Mg4ZrAg5 (P4/mmm), (101) surface, 12.4 Å film by AM05 => work function 3.32 eV
hexagonal Nb2WCN2(11-20) slab (P-6m2), 8.8 Å thick by r2SCAN+SOC => work function 4.29 eV
FePt$_{2}$, (10$\bar{1}$0) thin film, ca. 13 Å thick, outermost iron exchanged for manganese by r2SCAN => work function 4.92 eV
In$_{3}$BiSe (P2$_{1}$/m), (001) surface, film 9.6 angstroms in thickness by HISS+SOC => work function 3.96 eV